Formula, Symmetry, Method, Site magnetic moment (max.) [Bohr magnetons], Magnetisation μ_0M [T], min(E_non-FM) − E_FM [meV per magnetic atom]
Na3Fe2N4, P-1, DFT (r2SCAN), 2.25, 0.00, -218